Compound; Space group; Case; Theory; Remark; Minimum H ion energy to give the threshold recoil (for any lasting damage) [eV]; Minimum He ion energy to give the threshold recoil (for any lasting damage) [eV]; Minimum B ion energy to give the threshold recoil (for any lasting damage) [eV]; Minimum F ion energy to give the threshold recoil (for any lasting damage) [eV]; Minimum Ar ion energy to give the threshold recoil (for any lasting damage) [eV]; Minimum As ion energy to give the threshold recoil (for any lasting damage) [eV]
BN; F-43m; recoiling N atom, bonded to 4 B, 184-atom cell at 0 K, kicked along [0.32 -0.48 1], 26° from pointing at a bonded neighbour, on a line that passes 0.6 Å from the N atom 4.4 Å ahead; r2SCAN molecular dynamics; "not checked against measurements; from the kinematics of one head-on collision with a free atom"; 215; 77.8; 54.7; 55.1; 70.0; 101